At the DFT (PBE) level, Fe5Co2 in Fmmm (under +1.2% of biaxial strain in the (001) plane ({110} on the underlying cubic axes)) shows a density of states within about 0.4 eV of the Fermi level of 0.915 states/eV per atom, a spin polarisation near the Fermi level of -24.05 % and a largest spin moment on one atom of 2.666 μB.

According to r2SCAN+D3(BJ)-ATM, Th₃Au₄ in R3̄, #148 has a density of states within about 0.4 eV of the Fermi level of 0.882 states/eV per atom.